{"compound": "trigonal ordered Sn0.5Si0.5O2", "space_group": "P-3m1", "method": "DFT-LDA", "effective mass of electrons [m0]": 0.47}
{"compound": "trigonal Li2RhGaO4", "space_group": "P-3m1", "method": "DFT (PBEsol)", "calculated energy band gap [eV]": 0.5}
{"compound": "monoclinic ordered Sn0.125Si0.875C", "space_group": "Cm", "system": "at 6 GPa", "method": "PET-OMat-S+D3(BJ) (machine-learned potential)", "mean atomic volume [Å3/atom]": 11}
{"compound": "monoclinic FeTaO2Se2", "space_group": "P2/m", "method": "DFT (PBEsol)", "length of lattice vector a [Å]": 5.633, "cell length b [Å]": 3.070, "lattice parameter c [Å]": 5.633, "D_calc [g/cm³]": 7.548, "mean nearest-neighbour distance [Å]": 2.166, "lattice angle β of the conventional cell [°]": 105.5}
{"compound": "orthorhombic NbW3Se8", "space_group": "Imm2", "system": "-1% biaxial strain in the (010) plane", "method": "PBE+D3(BJ)", "energy difference ΔE with respect to the unstrained lattice [meV per atom]": 3.003, "average in-plane stress (σxx + σyy)/2 (tensile > 0) [GPa]": -2.337}
{"compound": "SnGe3SSe3", "space_group": "Pm", "system": "at 1 GPa", "method": "rev-vdW-DF2", "longest center-to-vertex distance in the Ge coordination polyhedron [Å]": 2.643, "relative volume change [%]": -3.062}
{"compound": "monoclinic aluminum niobate", "system": "-4.5% biaxial strain in the (001) plane", "method": "DFT (PBE)", "remark": "without LO-TO splitting", "maximum zone-center phonon frequency (no LO-TO splitting) [cm⁻¹]": 933}
{"compound": "monoclinic ordered PdGe0.5Si0.5", "space_group": "Cm", "method": "PET-OMat-S (machine-learned potential)", "G_VRH [GPa]": 45.31, "E_Hill [GPa]": 122.0}